crystal  system  method  remark  share of the named motion in the band [%]
α-cristobalite SiO2(101) with 4.9 single silanols per nm²  band of the bend of OH bonded to Si (mixed with the Si-O stretch of OH bonded to Si; one mode per cell) at the reacting site before the step La-O-H* + Hf(NMe2)4 → La-O-Hf(NMe2)3* + HNMe2 (earlier: LaCp3 binds at O-H and loses Cp as CpH, then H2O replaces the grafted group's Cp with OH, releasing CpH (twice)), 1.6 nm² cell  r²SCAN+rVV10  other bonds also changed, which the equation doesn't show  67